With HSE06 on r²SCAN geometries, we obtain for an In atom (bonded to 6 O; 3.53 Å from the defect) at an O vacancy holding two H (charge +2; as one H on metal and a hydroxyl; the missing O was bonded to 4 In; nearest metals In at 2.1 Å, In at 2.2 Å, In at 2.3 Å, In at 2.6 Å and In at 3.6 Å) in amorphous indium-gallium oxide (2:1 In:Ga) (remark: such values missed their lab check, which had only other elements; a learned potential made the glass) a ¹¹⁵In nuclear quadrupole coupling constant (C_Q) of -135 MHz.